layer-doped t-HfO2 (P42/nmc, Al cation fraction 6.25%, adjacent cation planes parallel to the polar phase's ac plane filled in succession, charge compensated by vacancies on 1.56% of the O sublattice), no external stress, supercell composition Hf30Al2O63
functional: PBEsol
remark: not checked against measurements
shortest axis of the pseudocubic unit cell: 5.043 angstrom
median of the three pseudocubic lattice parameters: 5.050 angstrom
largest pseudocubic lattice parameter: 5.152 angstrom